First-principles data

| formula | space group | system | theory | remark | substitution energy E_sub [eV] |
|---|---|---|---|---|---|
| rhombohedral Sb₄Te₃ | R3̄m | bromine replacing tellurium (3-fold site), 1 out of 12 | SevenNet-0 (machine-learned potential) | - | -0.60 |
| cubic TiIrCoAl | F4̄3m | ruthenium replacing iridium, 1 out of 8 | r²SCAN | - | 0.68 |
| Zr3NbSi4C8 | Pm | B substituting for C (site 1 of 8), 1 in 16 | r2SCAN-L | doubtful: it includes the strain energy of another functional's geometry | 0.78 |
| tetragonal YRh₂Sn | I4/mmm | indium replacing tin, 1 out of 8 | PBEsol | - | 0.23 |
| cubic TaNb | Fd3̄m | hafnium replacing niobium, 1 out of 16 | SevenNet-0 (machine-learned potential) | - | 0.35 |
| cubic PdAl₂ | Fm3̄m | silver replacing palladium, 1 out of 8 | AM05 | doubtful: it includes the strain energy of another functional's geometry | 1.58 |
| tetragonal Mg₂Hf₂Ti | I4/mmm | copper replacing magnesium, 1 out of 10 | PBEsol | - | 0.19 |
| L12 TiPt3 | Pm-3m | Ba substituting for Ti, 1 in 8 | PBEsol | doubtful | 3.11 |
| triclinic Co₂Sn₁₃ | P1̄ | lead replacing tin (site 1 of 7), 1 out of 26 | PBEsol | - | 0.35 |
| BaPd2P | I41/amd | Au substituting for Pd, 1 in 16 | PBEsol | - | 0.06 |
| tetragonal iron trigallide | P4₂/mnm | nitrogen replacing gallium (3-fold site), 1 out of 24 | mBEEF | doubtful: it includes the strain energy of another functional's geometry | 3.16 |
| monoclinic Cu₂CdSiSSe₃ | Cm | tellurium replacing sulfur, 1 out of 4 | r²SCAN | - | 1.03 |
| B2 ruthenium monoaluminide | - | copper replacing aluminum, 1 out of 16 | MS-B86bl | doubtful: it includes the strain energy of another functional's geometry | 2.35 |
| Pd13Al9 | P-3m1 | Au substituting for Pd (site 1 of 4), 1 in 26 | SCAN+rVV10 | doubtful: it includes the strain energy of another functional's geometry | 0.23 |
| La3Ru2Zn9 | C2/m | Ca substituting for La (17-fold site), 1 in 6 | HSE06 | - | 0.72 |
| Mg7YZn5 | C2 | Cd substituting for Zn (12-fold site), 1 in 10 | r²SCAN | - | 0.03 |